the reaction Mo(PhEt)2* → Mo(PhEt)* + PhEt* on Mo(321) precovered with 7.8 H per nm² (1.67 nm² cell, PhEt: ethylbenzene) was studied in RPBE//rev-vdW-DF2 (remark: any barrier to entering the layer is left out; DFT didn't follow the whole path), where its E_a,app (from the gas-phase reactant) equals -1.29 eV. the reaction Ru(cymene)(chd)* → Ru(cymene)* + chd* on Ru(0001) precovered with 7.5 O per nm² (1.59 nm² cell, chd: 1,3-cyclohexadiene, cymene: p-cymene) was studied in optB88-vdW//rev-vdW-DF2 (remark: the same calculation in rev-vdW-DF2 missed its lab check on clean surfaces' barriers; the path may rise further; only an estimate, as no saddle converged), where its E_a,app (from the gas-phase reactant) equals -0.68 eV. Within r2SCAN+rVV10//rev-vdW-DF2, the reaction SiH(CH3)3* → Si(CH3)3* + H* on Ir(111) precovered with 7.8 Cl per nm² (1.03 nm² cell) (remark: the same calculation in rev-vdW-DF2 missed its lab check on clean surfaces' barriers; the search may have missed a lower arrangement of the layer; any barrier to entering the layer is left out) is found to have an E_a,app (from the gas-phase reactant) of -0.11 eV.